{"formula": "(010)-oriented double perovskite Sr2InNbO6 surface", "sg": "P2_1/c, #14", "case": "d_slab = 11.5 Å", "xc": "HSE06", "ionization energy [eV]": 6.69}
{"formula": "(100)-oriented orthorhombic CsBi2F7 surface", "sg": "Cmmm, #65", "case": "d_slab = 14.5 Å", "xc": "r2SCAN", "ionization energy [eV]": 6.88}
{"formula": "(010)-oriented monoclinic CsHgFCl2 surface", "sg": "P2_1/m, #11", "case": "d_slab = 4.5 Å", "xc": "optB88-vdW", "remark": "doubtful: the cells may differ in a second way, such as a distortion that only some of them made, so their differences needn't come from the stated change", "ionization energy [eV]": 6.59}
{"formula": "RaTe", "sg": "Fm-3m", "case": "(110) surface, 12.6 Å film", "xc": "LAK", "ionization energy [eV]": 3.98}
{"formula": "(110)-oriented tetragonal B2CS surface", "sg": "I-42d, #122", "case": "d_slab = 10.2 Å", "xc": "LDA", "ionization energy [eV]": 5.40}
{"formula": "trigonal CoRe2O8", "sg": "P-3m1, #164", "case": "2D sheet, 1-layer slab", "xc": "HSE06", "ionization energy [eV]": 8.36}
{"formula": "(110)-oriented triclinic LiC2HO2 surface", "sg": "P-1, #2", "case": "d_slab = 8.9 Å", "xc": "HISS", "ionization energy [eV]": 8.44}
{"formula": "monoclinic InGaSe3", "sg": "C2/m, #12", "case": "2D sheet, 1-layer slab", "xc": "r2SCAN+D3(BJ)", "ionization energy [eV]": 6.48}
{"formula": "(110)-oriented cubic Fr2PdH6 surface", "sg": "Fm-3m, #225", "case": "d_slab = 6.4 Å", "xc": "PBEsol", "ionization energy [eV]": 4.89}
{"formula": "(11-20)-oriented trigonal RbLiGeF6 surface", "sg": "P312, #149", "case": "d_slab = 7.8 Å", "xc": "PBEsol", "ionization energy [eV]": 6.92}
{"formula": "LuHCl", "case": "C substituting for H in a sheet, 1 in 8", "xc": "HSE06", "remark": "doubtful: the run may have ended in a false, metastable or unconverged electronic or spin state", "ionization energy [eV]": 4.04}
{"formula": "Al2Si2O7", "case": "(010) film, about 12 Å thick (on the ordered crystal's own axes), with Ga for the outermost Al", "xc": "PBEsol", "ionization energy [eV]": 7.43}
{"formula": "AlSiO3", "case": "film, in (10-10) orientation,, approximately 8 Å thick, indexed in the ordered unit cell, with S on the outermost O sites", "xc": "mBEEF", "ionization energy [eV]": 6.18}
{"formula": "(11-20)-oriented hexagonal LiBeAs surface", "sg": "P6_3mc, #186", "case": "d_slab = 9.6 Å", "xc": "HSE06", "ionization energy [eV]": 4.34}
{"formula": "(11-20)-oriented hexagonal BaCuSb surface", "sg": "P6_3/mmc, #194", "case": "d_slab = 9.1 Å", "xc": "WC", "ionization energy [eV]": 3.26}
{"formula": "(11-20)-oriented hexagonal Cs2AgAuTe2 surface", "sg": "P-6m2, #187", "case": "d_slab = 9.5 Å", "xc": "revTPSS", "ionization energy [eV]": 4.05}